Simulation summary

Q: What does r2SCAN+rVV10 give for a Ga DB backed by three N atoms near the GaN(0001)/Al2SiO5 interface (0.9 Å into the GaN from interface 1, the Ga face, (0001), of GaN against Al2SiO5, total charge 0, reaction: Ga• + HF → Ga-F + H) (remark: one path at one site in one model; the start is hardly a minimum; not checked against measurements)?
A: The energy of the reaction-path starting point relative to the neutral dangling bond and HF at infinite separation is 0.95 eV.

Q: What does HISS give for a Ga dangling bond (backed by two As and one O) near the interface of Al2O3 on Ga-terminated GaAs(001) (0.8 Å into the GaAs from interface 1, the upper cation-terminated (001) face of GaAs against Al2O3, total charge 0, reaction: Ga• + HF → Ga-F + H) (remark: one path at one site in one model; the released atom ends up bonded, not free; an end point may not be fully relaxed; not checked against measurements)?
A: The energy of the reaction-path starting point relative to the neutral dangling bond and HF at infinite separation is 0.07 eV, the apparent activation energy relative to the separated neutral dangling bond and gas-phase HF is 0.11 eV, the final-state energy, E_FS, with the bare neutral dangling bond and HF in the gas phase as the energy zero is -1.03 eV and the energy of the separated products relative to the separated reactants is 0.02 eV.

Task: estimate the HISS result for a Ge dangling bond (backed by two Si and one Ge) near the interface of SiO2 on relaxed Si0.25Ge0.75(001) (1.4 Å into the Si0.25Ge0.75 from interface 1, total charge 0, reaction: Ge• + HF → Ge-F + H) (remark: one path at one site in one model; the released atom ends up bonded, not free; not checked against measurements).
Answer: energy of the reaction-path starting point relative to the neutral dangling bond and HF at infinite separation -0.16 eV, apparent activation energy relative to the separated neutral dangling bond and gas-phase HF 1.74 eV, final-state energy, E_FS, with the bare neutral dangling bond and HF in the gas phase as the energy zero 0.27 eV and energy of the separated products relative to the separated reactants 1.29 eV

Task: estimate the HSE06 result for a Ge dangling bond with mixed back-bonding (two Si, one Ge) near SiO2-covered relaxed Si0.5Ge0.5(001) (0.9 Å into the Si0.5Ge0.5 from interface 1, total charge 0, reaction: Ge• + HF → Ge-F + H) (remark: one path at one site in one model; the released atom ends up bonded, not free; not checked against measurements).
Answer: energy of the reaction-path starting point relative to the neutral dangling bond and HF at infinite separation -0.08 eV, apparent activation energy relative to the separated neutral dangling bond and gas-phase HF 1.25 eV and energy of the separated products relative to the separated reactants 1.10 eV